Calculated properties

rev-vdW-DF2 predicts that AlCl3 coadsorbed with a pre-existing Cp adlayer (3.0 per nm²) on Al/Sc-terminated Al3Sc(111) (2.03 nm² cell) (remark: the surface itself rearranges; may include a further rebuilding of the surface) has a shortest bond from adsorbate Al to surface Al of 2.79 angstrom, a d_min(Al–Sc), adsorbate Al to surface Sc of 3.02 angstrom, a d_min(Cl–Sc), adsorbate Cl to surface Sc of 2.63 angstrom and a max. Al-Cl bond length (adsorbate) of 2.28 angstrom.
rev-vdW-DF2 predicts that Al(CH3CH(CH2)CH3)2(CH2CHCH2) adsorbed on the aluminum-terminated (100) face of NiAl has a shortest bond from adsorbate Al to surface Al of 2.63 angstrom, a d_min(C–Al), adsorbate C to surface Al of 2.02 angstrom, a max. Al-C bond length (adsorbate) of 2.53 angstrom and a r_max(C–C), adsorbate-internal bonds of 1.56 angstrom.
rev-vdW-DF2 gives AlClI adsorbed on the Al-terminated Ni2Al3(10-11) surface a shortest bond from adsorbate Al to surface Al of 2.63 angstrom, a d_min(I–Al), adsorbate I to surface Al of 2.77 angstrom, an intra-adsorbate Al–Cl bond length of 2.13 angstrom and an intra-adsorbate Al–I bond length of 2.79 angstrom.
rev-vdW-DF2 gives Al(CH3)* on Al-terminated Al3Ta(110) precovered with 17.2 Al*/nm² (1.4 nm² cell) a shortest bond from adsorbate Al to surface Al of 2.72 angstrom, an intra-adsorbate Al–C bond length of 1.98 angstrom and an intra-adsorbate C–H bond length of 1.10 angstrom.